Computed values

[DFT (r2SCAN)] monolayer SiGeS2 in the SnS structure, Si and S on top, Ge and S at the bottom, in a form with no polar shift, on the polar form's lattice (remark: not checked against measurements; the gap closes away from the polar form, so it's sensitive to the k-mesh): ΔE vs. the polar structure = 1359.56 meV per 4-atom cell
[DFT-LDA] monolayer SnSiSe2 in the SnS structure, Si and Se on top, Sn and Se at the bottom, in a form with the polar displacement along the diagonal, on its own relaxed lattice (remark: not checked against measurements): ΔE vs. the polar structure = 19.64 meV per 4-atom cell